{"formula": "monoclinic Ba2CaCuMn2F14", "sg": "No. 15", "xc": "r2SCAN+U", "mean Bader basin volume (Ba) [Å³]": 23.5, "mean Bader basin volume (Ca) [Å³]": 11.2, "mean Bader basin volume (Cu) [Å³]": 9.3, "mean Bader basin volume (Mn) [Å³]": 7.5, "mean Bader basin volume (F) [Å³]": 13.6}